Compound; Space group; Case; Method; Remark; Result; experiment
AgI; F-43m; -; HSE06; -; computed band gap Eg 2.5 eV; band gap 2.8 eV (zincblende)
NbHf2GaO8; I-42m; -; PBEsol; -; atomic volume 10 Å³ per atom; -
rhombohedral AlLaO3; R-3c; -; an optimally tuned hybrid (PBE-based); -; "optimally tuned short-range exact-exchange fraction 28.1 %; WF spread Ω for the orbital used to tune the hybrid 1.42 Å²"; -
GaInS2; R3m; -; r2SCAN; -; computed band gap Eg 1.6 eV; -
PtGe2S2 (02-21) surface; R-3; -; r2SCAN+rVV10; -; specific surface energy 1.0 J m-2; -
Bi2Sn2Mg2YCa; P4mm; -; r2SCAN; -; "ρ 6.21 g cm⁻³; energy above the lowest-energy combination of other phases 135 meV per atom; cohesive energy per atom 3.13 eV per atom; density of states at the Fermi level 0.23 per eV per atom"; -
V3Ta3C; Fd-3m; -; r2SCAN, quasi-harmonic to first order; -; "mean linear thermal expansion coefficient at room temperature from r2SCAN 4.7 ×10⁻⁶ K⁻¹; mean αL (r²SCAN, 300–1000 K) 5.2 ×10⁻⁶ K⁻¹; Grüneisen γ (300 K, r²SCAN) 1.28; αV BT (300 K, r²SCAN) 3.29 MPa/K"; -
Ac3Sb2S2; I213; -; r2SCAN; -; atomic volume 31 Å³ per atom; -
CdZnSeS; P3m1; -; r2SCAN+rVV10; -; "ρ 5.07 g cm⁻³; cohesive energy per atom 2.99 eV per atom"; -
Cu26Sr3O16; R32; -; r2SCAN+U; -; "ρ 5.59 g cm⁻³; energy above the lowest-energy combination of other phases 42 meV per atom"; -
AlGa3Mn2O8; R-3m; -; r2SCAN+U; -; compression modulus 188 GPa; -
InSb2S4Cl; C2/m; -; r2SCAN+rVV10; -; "wavenumber of the lowest optical phonon at the Γ point 39 cm^-1; highest zone-centre vibrational frequency including the LO shift 307 cm^-1; average frequency ω_avg of the polar lattice vibrations 74 cm^-1"; -
AlP; P42/mnm; -; time-dependent r2SCAN; -; main peak position of the TDDFT energy-loss function 16.6 eV; -
Al3Au4; I4/mmm; -; r2SCAN; -; ΔEf -0.4 eV per atom; -
Cd2BaSb2; P63/mmc; -; r2SCAN; -; net magnetic moment μ 0.0 Bohr magnetons per atom; -
Pt3Ge2; Pnma; -; r2SCAN; -; compression modulus 186 GPa; -
AgLa3 (310) surface; Pm-3m; -; r2SCAN+rVV10; perhaps lowered by a distortion; specific surface energy 0.9 J m-2; -
Tl4In8Sn3Te19; C2; -; HSE06; -; computed minimum direct energy gap 1.01 eV; -
LiNiCrP2O8; Pc; -; r2SCAN+U; -; computed minimum direct energy gap 3.03 eV; -
ZrMg; Pm-3m; -; r2SCAN; -; atomic volume 22 Å³ per atom; -
CuNi2Ba2; P-3m1; spin-orbit: if heavy; r2SCAN with the coupling to phonons; -; r2SCAN electronic specific heat coefficient γ, including any spin-orbit correction 7.88 mJ/(mol K²); -
Nb3C4; Pm-3m; (211) surface; r2SCAN; -; workfunction 3.4 eV; -
GaCs3OS2; P21/c; -; DD-r2SCANH with spin-orbit coupling; -; computed band gap Eg 4.9 eV; -
Mn5Zn6Ge3N14; P3; -; r2SCAN; -; "direction-averaged CLTE at room temperature (full QHA with r2SCAN) 5.8 ×10⁻⁶ K⁻¹; degree of cancellation of the positive thermal expansivity contribution by negative-γ phonon modes at room temperature (r2SCAN meta-GGA) 2 %"; -